First-principles data

* TiMoReSe6 [P3m1, No. 156]: r²SCAN+rVV10 (remark: doubtful) near-EF spin polarization 33.00 %
* Rb2CuNiCl6 [P-3m1]: PBEsol near-EF spin polarization -16.31 %, largest atomic spin magnetic moment 1.283 Bohr magnetons
* EuCa6 [R-3, No. 148]: HSE06 near-EF spin polarization 19.52 %, largest atomic spin magnetic moment 7.339 Bohr magnetons
* NbCu7 [Fm-3m, No. 225]: PBEsol near-EF spin polarization 21.60 %
* ReCo3 [P63/mmc]: MS1 near-EF spin polarization 56.46 %, largest atomic spin magnetic moment 0.912 Bohr magnetons
* SrRhAg2F8 [I-4m2], at 8 GPa: r²SCAN near-EF spin polarization 85.77 %, largest atomic spin magnetic moment 1.024 Bohr magnetons
* CrPt6Cu [Fm-3m, No. 225]: PBEsol near-EF spin polarization 20.14 %, VRH shear modulus G 109.9 GPa, Young's modulus (Voigt–Reuss–Hill average) 289.2 GPa, elastic constant C11 368.4 GPa, elastic constant C12 208.3 GPa, elastic constant C44 135.9 GPa
* Co2MnGa [P4/mmm], P4/mmm order with 33% unlike pairs: SOGGA near-EF spin polarization 49.08 %, largest atomic spin magnetic moment 2.833 Bohr magnetons [experiment: Co2MnGa (L21, Fm-3m): ordered moment = 3 μB (for Mn)]